{"compound": "the aqueous cleavage of the Si-C bond of Si(OH)3-CH2SiH3 (a cluster model of SiC or SiCO) by NH2O⁻", "system": "3 further explicit waters, etchant at 1 mol/L, associative path", "method": "LC-ωPBE-D3(BJ)/SMD//B3LYP-D4", "remark": "this method missed its lab check; the change with temperature is unreliable; B3LYP-D4 and ωB97M-V disagree, so the saddle may be misplaced", "log10 of the per-bond transition state theory rate in s⁻¹ at 80 °C in 1 M etchant": -8.1}
{"compound": "free-standing HfO2 slab (parent phase: polar orthorhombic Pca21, orientation: (100), cation layers: 2)", "system": "polar axis: c, in-plane lattice: relaxed, reference area: as cut, adsorbates: none", "method": "r2SCAN+rVV10", "remark": "not checked against measurements; the film left that phase as it relaxed, and what it became depends on the search", "average bond length of 2-fold coordinated surface O [Å]": 1.95, "average Bader charge of 2-fold coordinated surface O [e]": -1.22, "average bond length of 4-fold coordinated surface O [Å]": 2.21, "average Bader charge of 4-fold coordinated surface O [e]": -1.37}
{"compound": "AlRu", "space_group": "Pm-3m, no. 221", "system": "free-standing (110) nanofilm (thickness 2.95 nm), thickness: 14 atomic layers, adsorbate: F (ordered, top side only), coverage: 7.9 atoms/nm²", "method": "PBEsol on rescaled r2SCAN geometries", "remark": "this method missed its lab check on elements' work functions", "(Φ_top + Φ_bottom)/2 [eV]": 4.95}
{"compound": "breakdown of CCH2CHCH(O)CHC already adsorbed on ruthenium (0001) into CHCH(O)CHC* and CH2C*", "method": "harmonic transition-state theory on r2SCAN+rVV10//rev-vdW-DF2", "remark": "the same calculation in rev-vdW-DF2 missed its lab check on barriers", "base-10 logarithm of the forward reaction rate constant in s⁻¹ at 200 °C": 6.6, "base-10 logarithm of the forward reaction rate constant in s⁻¹ at 300 °C": 7.8, "base-10 logarithm of the forward reaction rate constant in s⁻¹ at 400 °C": 8.6, "log10 of the reverse rate constant in s⁻¹ at 300 °C, per site at unit coverages": 5.6}
{"compound": "a free-standing (101) film of 8 cation layers cut from polar orthorhombic (Pca21) ZrO2", "system": "polar axis c, with 4 H2O taken up on each face and 1 × (H⁺ taken off on the positive face and H⁺ added on the negative face) per 37 Å² cell", "method": "r2SCAN+rVV10", "remark": "not checked against measurements", "average length of the bond from H2O to its 1 coordinating metal ion at the positive polar termination [Å]": 2.37, "average net Bader charge of 1-fold cation-coordinated H2O at the positive polar surface [e]": -0.01}
{"compound": "isolated system of one neutral fluorine atom and one neutral nickel atom", "system": "lowest-lying state found, unrestricted orbitals", "method": "scalar-relativistic r2SCAN", "expectation value of S² at a separation of 1.5 Å": 0.92}
{"compound": "V_O defect in the interface region of a-HfO2 on a-In3GaZn2O8", "system": "d = 4.0 Å from interface 1 into a-In3GaZn2O8, first shell 3 In / 1 Zn, EF = EV (a-In3GaZn2O8), μ ref. O2 molecule", "method": "r2SCAN", "remark": "one site in one model; the defect moves or rebonds away from this site; not converged with the cell's size; not checked against measurements", "E_form(q = 0) [eV]": 2.99}
{"compound": "an isolated pair of neutral Mg and Ga atoms", "system": "lowest electronic state found", "method": "scalar-relativistic r2SCAN", "HOMO energy at 1.1 Å [eV]": -5.13, "HOMO energy at 1.2 Å [eV]": -5.14, "HOMO energy at 1.3 Å [eV]": -5.15, "HOMO energy at 1.4 Å [eV]": -5.02, "HOMO energy at 1.5 Å [eV]": -4.83, "HOMO energy at 1.6 Å [eV]": -4.65}
{"compound": "reaction RhH(PF3)2* → RhH(PF3)* + PF3* on Si-terminated MnP-type RhSi(011) (axes b < a < c)", "method": "rev-vdW-DF2", "remark": "this method puts whole depositions too far uphill", "reaction energy with each species adsorbed separately [eV]": 0.26}
{"compound": "*MoOCl4 → *MoOCl3 + *Cl on Mo(321) predosed with hydrogen to 10.8 atoms nm⁻²", "system": "cell cross-section 1.11 nm^2", "method": "harmonic transition-state theory on RPBE//rev-vdW-DF2", "remark": "it may split as it lands; may be too fast, as any rise to the separated fragments isn't counted", "base-10 logarithm of the forward reaction rate constant in s⁻¹ at 200 °C": 13.0, "base-10 logarithm of the forward reaction rate constant in s⁻¹ at 300 °C": 13.1, "base-10 logarithm of the forward reaction rate constant in s⁻¹ at 400 °C": 13.1}
{"compound": "gas-phase dissociative electron attachment e⁻ + HfCpCl → HfCp + Cl⁻", "method": "CCSD(T)//ωB97X-D3(BJ)", "remark": "not checked against measurements; a ground state's spin is unsure; spin-contaminated", "thermodynamic threshold energy at 0 K [eV]": 1.80}
{"compound": "a 5-atom Au cluster on bare GaAs(110)", "system": "lowest form found, unreacted with the surface", "method": "PBEsol", "remark": "the same calculation in r2SCAN+rVV10 missed its lab check; may include a change of the surface itself; a larger cell may hold a lower, longer shape; the flat form isn't level", "average adatom–adatom binding energy per atom of the cluster, isolated-adatom reference (positive = attractive) [eV]": 0.54, "ΔE for detaching one adatom to infinite separation on the surface [eV]": 0.45, "formation energy per atom with respect to bulk metal [eV]": 0.69, "energy released per atom on forming the adsorbed cluster from free gas-phase atoms (positive if exothermic) [eV]": 3.04, "energy to split into supported clusters of 3 and 2 atoms [eV]": -0.25}